DFT results

YFeSi (space group Pnma) by r2SCAN → maximum atomic magnetic moment μ_max 2.63 μ_B, spontaneous magnetization 0.00 T, modulus of the electron spin polarization P(EF) 0.00 %
Ti4GaGe (space group P-6m2) by r2SCAN → ΔEf -0.54 eV/atom
PdPtGa2 (space group Fm-3m) by r2SCAN → shear elastic modulus 24.3 GPa, elastic modulus 69.6 GPa
CdIn2SnN4 (space group Pc) by the study of doping limits (r2SCAN+rVV10, against HSE06's band edges) → p-type doping limit relative to the valence band maximum 1.97 eV, n-type doping limit (E_CBM − EF) -1.72 eV
Mn5O8 (space group P63mc) by r2SCAN+U → bulk modulus K 159 GPa
SrMnSiO5 (space group P-1) by r2SCAN → ΔEf -2.77 eV/atom
Mn4Sn3 (space group Pnma), (103) surface plane by r2SCAN → work function Φ 4.45 eV
Cu12Ga5Al7S24 (space group P1) by r2SCAN → density ρ 3.87 g cm⁻³, formation energy with respect to competing phases 8 meV/atom, cohesive energy 4.12 eV/atom
LiCuMgSe2 (space group P3m1) by HSE06 → calculated Eg (direct) 2.12 eV
orthorhombic NbO(PO4) by r2SCAN → density ρ 3.31 g cm⁻³, formation energy with respect to competing phases -37 meV/atom, cohesive energy 6.10 eV/atom
Sr4PdSe3 (space group P-6m2) by r2SCAN+rVV10 → cell volume per atom 30.1 Å^3/atom
Zn4Sb2O9 (space group P-3c1) by r2SCAN → shear elastic modulus 62 GPa, elastic modulus 165 GPa
Co2Ge (space group Pnma), (210) surface plane by r2SCAN → work function Φ 4.72 eV
Ag2ZnO2 (space group P41212) by HSE06 → ΔEf -0.61 eV/atom
TiCoGe (space group P-62m), (10-11) surface plane by r2SCAN → work function Φ 3.87 eV
Li2ScSiN3 (space group C2/m) by r2SCAN → density ρ 3.02 g cm⁻³, cohesive energy 4.97 eV/atom